First-principles data

HfZr4C2N3 (Cm), -2.4% biaxial strain in the (001) plane, other dimensions held by PBE → calculated band gap Eg 0.00 eV
kyanite (Al2SiO5) (P-1), at 1.5 GPa by mBJ → hole effective mass (harmonic mean over directions) 2.696 m_0